Calculated properties

When triclinic Fe3 Mn1 O24 P6 V2 [P1, triclinic] is calculated with DFT-HSE06, the magnitude of the largest Fe magnetic moment within atomic spheres is 4.00 Bohr magnetons, the magnitude of the largest Mn magnetic moment within atomic spheres is 3.27 Bohr magnetons and the magnitude of the largest V magnetic moment within atomic spheres is 1.59 Bohr magnetons.
We ran DFT-r2SCAN on Ba2AlGe2 [Ibam] and found that its Drude plasma energy ħΩ_p is 2.65 eV, its root-mean-square Fermi velocity is 4.05 ×10⁵ m/s, its ρλ is 30.0 ×10⁻¹⁶ Ω m², its lowest plasma frequency ωp is 1.35 eV, its largest intraband plasma frequency is 3.84 eV and its best-axis ρλ is 15.5 ×10⁻¹⁶ Ω m².
We ran DFT-r2SCAN on orthorhombic YInO3 and found that its average Bader volume of Y is 12.6 Å3, its average Bader volume of In is 11.3 Å3 and its average Bader volume of O is 13.6 Å3.
When tetragonal intermetallic Hf3Mn2Zn [P4/mmm, tetragonal] is calculated with DFT-r2SCAN, the ε1 at 633 nm is 0.43 and the imaginary relative permittivity (2nk) at 633 nm is 15.
We ran r2SCAN+U on orthorhombic Fe1 O7 Sb1 Yb2 [Imma, orthorhombic] and found that its volume magnetization μ0M is 0.18 T.
When hexagonal LiDyGe (lithium dysprosium germanide) [P-62m, hexagonal] is calculated with DFT-r2SCAN, the solar-weighted absorptance of an optically thick sample is 52 %, the visible light transmission (VLT) through a 10 nm film is 21 %, the width of the photon-energy range with hyperbolic dispersion is 0.00 eV and the absorptive part ε2 of the interband dielectric function averaged from 800 to 2500 nm is 12.
We ran r2SCAN+rVV10 on tetragonal Ba2 Cd1 I2 S2 [I4/mmm, tetragonal] and found that its energy spacing of the two uppermost valence bands is 1.24 eV.
When tetragonal intermetallic Mg3ZrAu4 [P4/mmm, tetragonal] is calculated with DFT-r2SCAN, the bulk elastic modulus is 101 GPa.
When K2Ce2MgSe6 [C2/m] is calculated with r2SCAN+rVV10, the Se 4p-band center vs. VBM (occupied states) is -1.08 eV.
When orthorhombic intermetallic LaPd2Au3 [Imm2, orthorhombic] is calculated with DFT-r2SCAN, the Fermi-level DOS including spin-orbit effects is 0.16 per eV per atom.
When tetragonal Ba1 Fe1 Gd1 Ni1 O5 [P4mm, tetragonal] is calculated with r2SCAN+U, the n(Ni 3d) per atom summed over filled states is 8.2, the Ni 3d-band center vs. VBM (occupied states) is -3.33 eV, the n(Fe 3d) per atom summed over filled states is 5.7, the Fe 3d-band center vs. VBM (occupied states) is -6.32 eV, the n(O 2p) per atom summed over filled states is 5.1 and the O 2p-band center vs. VBM (occupied states) is -3.18 eV.
When Ba3Ta2Se8 [P2] is calculated with r2SCAN+rVV10, the calculated Eg^dir (with SOC) is 0.81 eV.
When monoclinic CaAu3Sb (calcium gold antimonide) [P21/c, monoclinic] is calculated with DFT-r2SCAN, the average Bader volume of Ca is 13.0 Å3, the average Bader volume of Au is 24.1 Å3 and the average Bader volume of Sb is 24.7 Å3.
We ran DFT-r2SCAN on Y2Pa2Se7 [Imm2] and found that its a-axis hole effective mass is 2.5 m₀, its c-axis hole mass mh,c is 7.9 m₀ and its hole effective mass along the b axis is 22 m₀.
When orthorhombic LaCo2Si (lanthanum cobalt silicide) [Cmcm, orthorhombic] is calculated with DFT-r2SCAN, the ε1 at 633 nm is -1.5 and the imaginary relative permittivity (2nk) at 633 nm is 22.
We ran r2SCAN+rVV10 on monoclinic SrEuI4 (strontium europium iodide) [P2/m, monoclinic] and found that its E_form is -1.89 eV/atom.
We ran DFT-r2SCAN on tetragonal B2 Ge1 Ir5 Sc2 [P4/mbm, tetragonal] and found that its bulk elastic modulus is 253 GPa.
We ran r2SCAN+U+rVV10 on monoclinic Tl2MnIn2Cl6 (thallium manganese indium chloride) [C2/m, monoclinic] and found that its hull distance is 68 meV atom⁻¹, its crystallographic density Dx is 4.51 g/cm^3 and its ΔHf (incl. SOC) is -1.135 eV/atom.
We ran DFT-r2SCAN on orthorhombic ScRhSi2 (scandium rhodium silicide) [Pnma, orthorhombic] and found that its ρλ along the worst axis is 122 ×10⁻¹⁶ Ω m².
When monoclinic intermetallic Ba4RhAg [C2/c, monoclinic] is calculated with DFT-r2SCAN, the Vzz(Rh) is -9.77 ×10²¹ V/m², the Rh-site field-gradient asymmetry parameter is 0.68, the Vzz(Ag) is -1.15 ×10²¹ V/m² and the Ag-site field-gradient asymmetry parameter is 0.91.
We ran DFT-r2SCAN on monoclinic Bi5 N1 O10 [P21/c, monoclinic] and found that its bulk elastic modulus is 35 GPa.
We ran DFT-r2SCAN on Ti2Nb8Rh [C2/m] and found that its imaginary part of the interband dielectric function at 0.5 eV is 173, its imaginary part of the interband dielectric function at 0.75 eV is 89, its imaginary part of the interband dielectric function at 1 eV is 54, its imaginary part of the interband dielectric function at 1.25 eV is 40, its imaginary part of the interband dielectric function at 1.5 eV is 32 and its imaginary part of the interband dielectric function at 2 eV is 21.
We ran r2SCAN+rVV10 on tetragonal GaAlSb2 (gallium aluminum antimonide) [P-4m2, tetragonal] and found that its mn* parallel to the (001) plane is 0.14 m₀ and its electron effective mass along c is 0.14 m₀.
When K3Na2SnBi3 [Ibca] is calculated with r2SCAN+rVV10, the electron DOS mass mde is 0.089 m₀, the conduction-band effective DOS at 300 K is 6.7e+17 cm^-3, the spacing of the two lowest CBs is 0.46 eV, the valence-band hole effective mass is 0.68 m₀, the DOS effective mass m*_DOS (holes) is 2.3 m₀ and the effective DOS Nv (T = 300 K) is 8.7e+19 cm^-3.